crystal  case  functional  remark  initial-state In 1s binding-energy shift (relative to its element's mean in the defect-free film) [eV]  initial-state In 1s binding-energy shift (relative to the same atom without the defect) [eV]
non-crystalline InGaZnO4 formed by cooling at 3 kelvin per picosecond  In atom (bonded to 5 O; 2.94 Å from the defect) at interstitial H (charge +1; as a hydroxyl; nearest metals Zn at 2.3 Å, Zn at 2.4 Å, Zn at 2.5 Å, Ga at 2.6 Å and In at 2.9 Å)  r²SCAN  not checked against measurements; a learned potential made the glass; includes a lasting rearrangement of the glass; without the cell's charged background, about 0.2 eV higher per unit of positive charge; with the core hole its sign may differ  -0.23  0.01